First-principles data

compound, symmetry, case, theory, remark, "barrier height min(Φe, Φh) from InP at the HSE06 level [eV]", HSE06 valence band offset (hole barrier) from InP at the most stable surface [eV], "conduction-band discontinuity with respect to InP (HSE06 hybrid functional, lowest-energy surface) [eV]"
tetragonal CuIn2AsTe2, I-4m2, (001) face, "band alignment (HSE06, as a correction to r2SCAN+rVV10)", -, -0.50, -0.50, -0.30
monoclinic niobium dioxyfluoride, Cc, (010) face, "band alignment (HSE06, as a correction to r2SCAN+rVV10)", a learned potential puts a cut that couldn't be used 0.06 J/m² lower, -1.26, 3.88, -1.26
monoclinic Ba3HfTa4O15, Pc, (010) face, "band alignment (HSE06, as a correction to r2SCAN+rVV10)", a learned potential puts a cut that couldn't be used 0.12 J/m² lower, 1.16, 1.16, 1.26
CdVO3Cl, Pnma, (100) surface, "band alignment (HSE06, as a correction to r2SCAN+rVV10)", -, -1.31, 3.97, -1.31